(1̄11)-oriented monoclinic HfO₂ after surface hydroxylation (2.3 × 10¹⁴ terminal and 2.3 × 10¹⁴ bridging OH groups/cm²), surface Hf atom (bonded to 5 O, and to F of the adsorbate; 2.0 Å below the adsorbate-free surface's top heavy atom) beside reacted NF3 (split into FN (on O) and 2 × F (on Hf)), coverage 0.76 per nm² by HSE06 ΔSCF on r2SCAN+rVV10 geometries (remark: its lab check passed, but had no case like this; other products may be lower; less sure for a transition metal in a compound) => Hf 4f7/2 relative binding energy (substrate line set to zero) 0.44 eV